r2SCAN+rVV10 run on Sn2Mn2Tl3KTe8 (P222) finished: energy of formation = -0.49 eV per atom
r2SCAN meta-GGA run on Be3ZnTe4 (C2) finished: energy of formation = -0.48 eV per atom
HSE06 hybrid DFT run on MgBeO2 (I-42d) finished: energy of formation = -2.69 eV per atom
r2SCAN meta-GGA run on Sc2AlC (P63/mmc) finished: energy of formation = -0.52 eV per atom
r2SCAN+rVV10 run on CrPt2Se2 (P2/c) finished: energy of formation = -0.17 eV per atom
DFT (PBEsol) run on In9Ca (P6_3mc) finished: energy of formation = -0.06 eV per atom
r2SCAN+rVV10 run on Sc5GeTe5 (C2/m) finished: energy of formation = -1.35 eV per atom
r2SCAN+rVV10 run on BNH (Cmcm) finished: energy of formation = -0.84 eV per atom
r2SCAN meta-GGA run on BaAl2Si2O8 (P21/c) finished: energy of formation = -3.28 eV per atom [experimental value: BaAl2Si2O8 (phase not stated): formation enthalpy = -4222.1 kJ/mol (298 K)]
r2SCAN meta-GGA run on C15 Co2Pu (Fd-3m) finished: energy of formation = -0.04 eV per atom
r2SCAN+rVV10 run on MgBi2 (Pnnm) finished: energy of formation = -0.11 eV per atom
HSE06 hybrid DFT run on PtIr2 (Pnma) finished: energy of formation = 0.12 eV per atom
r2SCAN meta-GGA run on Pd3TeO6 (C2/m) finished: energy of formation = -0.70 eV per atom
r2SCAN meta-GGA run on Al2CdSiAs4 (I-4) finished: energy of formation = -0.38 eV per atom
r2SCAN meta-GGA run on Ir3Ru2 (R-3m) finished: energy of formation = -0.01 eV per atom
r2SCAN meta-GGA run on LaTiN2 (Pmmn) finished: energy of formation = -1.72 eV per atom